- Ti6CoCu in I4/mmm: DFT-r2SCAN mean density of states in a window of roughly ±0.2 eV centred on E_F 0.928 states/eV per atom
- RhPtGe in F4̄3m, no. 216: PBEsol+DMFT largest lasting magnetic moment of any d shell in the paramagnetic regime 0.049 μB, largest equal-time local magnetic moment of any d shell 1.175 μB
- In2Sn in C2/m, (001) surface, 6.5 Å film: BEEF-vdW computed energy gap 0.00 eV
- ordered Hf₀.₅Ti₀.₅SeTe in P3m1, no. 156, Sb incorporated on the Te sublattice (site 1 of 4), 1/12 substitution: SCAN+rVV10 mean density of states in a window of roughly ±0.4 eV centred on E_F 0.368 states/eV per atom
- ZnIn6GeN8 in Pm, Al substituting for In (site 6 of 6), 1 in 12: PBE0 computed widest DOS gap near the Fermi level E_F 1.733 eV, computed occupied-unoccupied gap 1.733 eV
- BaAl₂S₂Se₂ in Cccm, no. 66, P incorporated on the S sublattice, 1/8 substitution: DFT-PBEsol substitutional energy 2.95 eV
- Rb₂SSe₂ in Cmc2₁, no. 36: DFT-PBEsol S-wave velocity of the polycrystalline material 1.463 km/s, Debye characteristic temperature from elastic data 152.7 K
- Sr₂Au₃Zn₄Al in C222, no. 21, Li incorporated on the Zn sublattice (site 2 of 3), 1/12 substitution: r²SCAN+SOC mean density of states in a window of roughly ±0.4 eV centred on E_F 0.409 states/eV per atom
- Ti₂AlN in R3m, no. 160, vanadium incorporated on the Ti sublattice (site 2 of 2), 1/14 substitution: optPBE-vdW mean density of states in a window of roughly ±0.4 eV centred on E_F 0.460 states/eV per atom
- GaAlBN₃ in Cmc2₁, no. 36: DFT-HSE06 computed widest DOS gap near the Fermi level E_F 5.002 eV, computed occupied-unoccupied gap 5.002 eV
- monoclinic LiBaPO₄: DFT-HSE06 a 5.134 angstrom, cell length b 8.876 angstrom, lattice parameter c 8.681 angstrom
- Hf₂ZrS₄Te₂ in P3m1, no. 156, neutral Hf on the Zr site, 36-atom cell, μ_i = μ_i(pure element): rVV10 defect formation enthalpy ΔH_f 0.15 eV
- Au₄Ag₃Sn₂(100) in C2/m, no. 12, 8.7 Å thick film: DFT-r2SCAN ⟨d_NN⟩ 2.789 angstrom, geometric slab thickness excluding atomic radii 7.019 angstrom, shortest nearest-neighbor distance 2.756 angstrom
- CaYCuTe₃(010) in P2₁/m, no. 11, 8.4 Å thick film: DFT-HSE06 computed E_g (direct) 2.099 eV
- TiTaMo2 in Cmcm, (001) surface, 6.7 Å film: DFT-PBEsol mean density of states in a window of roughly ±0.2 eV centred on E_F 1.043 states/eV per atom
- RhCo₃ in Pm3̄m, no. 221: PET-OMat-S (machine-learned potential) v_L (polycrystal) 4.894 km/s, S-wave velocity of the polycrystalline material 2.975 km/s, Debye characteristic temperature from elastic data 428.9 K